| Compound | Space group | Functional | Remark | Excess enthalpy over a mechanical mixture of Amm2 IrWO$_5$ and Amm2 RuWO$_5$ [meV atom⁻¹] |
|---|---|---|---|---|
| RuIrW$_2$O$_{10}$ | Cm, #8 | r²SCAN | doubtful: it includes the strain energy of another functional's geometry | -13.84 |